First-principles data

Compound; Space group; System; Method; Remark; Result
Sn3N4; P31c; -; optB88-vdW; doubtful: it includes the strain energy of another functional's geometry; heat of formation 0.3 eV per atom
MoS2; -; 2D slab, uniaxial strain of +1.6% in the sheet plane, transverse to the shortest primitive vector, no Poisson relaxation; LDA; -; lowest optical phonon frequency at Γ (imaginary shown as negative) 285.4 cm⁻¹